mBJ run on InSc3Al2N6 [P3m1] finished: calculated widest DOS gap near the Fermi level EF = 2.632 eV, calculated gap between the highest occupied and lowest unoccupied levels = 2.632 eV